Computed values

1. baddeleyite-type HfO2, selenium dopant on an oxygen site (SeO), O site with 3 Hf ligands, mean bond length 2.08 Å, net spin moment 0 μB when the charge is 0 and 1 μB when it is -1: DD-r2SCAN + one-dimensional multiphonon theory with HSE06 coupling (remark: from an extrapolated curve; near or past the s-wave limit, so it only shows fast capture; such values missed their lab check badly, and real capture can be far faster) electron capture cross-section σ_n at 300 K via direct multiphonon emission, defect charge q = 0 before capture 1.1e-13 cm²